Computed values

We ran PET-MAD-S 1.6 (machine-learned potential) on RbAu2PSe4 in I222 (+2.25% biaxial strain in the (001) plane, other dimensions held) and found that its energy relative to the unstrained cell is 5.147 meV/atom and its mean in-plane stress, positive in tension is 1.193 GPa. We ran MACE-MPA-0 (machine-learned potential) on YbAsO4 in I41/amd (+1.5% uniaxial strain along [001]) and found that its energy relative to the unstrained cell is 1.472 meV/atom and its uniaxial stress, positive in tension is 2.166 GPa. When CSi5 in R32, rhombohedral ((0001) plane strained biaxially by +0.5%) is calculated with N12, the energy relative to the unstrained cell is 0.609 meV/atom and the mean in-plane stress, positive in tension is 1.395 GPa. When ZnAuSb in P6_3mc, hexagonal ((0001) plane strained biaxially by +1.5%) is calculated with DFT (PBEsol) (remark: doubtful), the energy relative to the unstrained cell is 0.904 meV/atom. We ran EAM (force field) on Cu2Al3 in P-3m1 (+1.6% uniaxial strain along [1-100]) and found that its energy relative to the unstrained cell is 2.940 meV/atom and its uniaxial stress, positive in tension is 4.322 GPa. We ran CHGNet 0.3.0 (machine-learned potential) on Sc2Ti6N in Fm-3m, cubic (+3% [001] uniaxial strain, lateral dimensions fixed) and found that its energy relative to the unstrained cell is 3.987 meV/atom and its uniaxial stress, positive in tension is 2.028 GPa. When Cs2PdS2 in Cmc2_1, orthorhombic ((100) plane strained biaxially by -3.6%, remaining dimensions unchanged) is calculated with PET-OMat-S (machine-learned potential), the energy relative to the unstrained cell is 17.79 meV/atom and the mean in-plane stress, positive in tension is -2.806 GPa. When Fe2Pt2PdNi2 in C2/m, monoclinic (+1% uniaxial strain parallel to [001]) is calculated with PET-OMat-S (machine-learned potential), the energy relative to the unstrained cell is 0.784 meV/atom and the uniaxial stress, positive in tension is 1.933 GPa. When Pb4SnSe3Te2 in R3m, rhombohedral ((11-20) plane strained biaxially by -0.75%) is calculated with GFN1-xTB (tight binding), the energy relative to the unstrained cell is 1.723 meV/atom and the mean in-plane stress, positive in tension is -1.379 GPa. We ran rigid-ion Morse (force field) on Zn2SiO4 phase II (-3% [001] uniaxial strain, lateral dimensions fixed) and found that its energy relative to the unstrained cell is 6.758 meV/atom and its uniaxial stress, positive in tension is -6.484 GPa. We ran SevenNet-l3i5 (machine-learned potential) on Ce2O3 in P-3m1, trigonal ((11-20) plane strained biaxially by -4.5%) and found that its energy relative to the unstrained cell is 31.36 meV/atom and its mean in-plane stress, positive in tension is -7.400 GPa. We ran Stillinger-Weber (force field) on Cd5Hg3S8 in P3m1, trigonal ((11-20) plane strained biaxially by +1.6%, remaining dimensions unchanged) and found that its energy relative to the unstrained cell is 5.907 meV/atom and its mean in-plane stress, positive in tension is 2.312 GPa.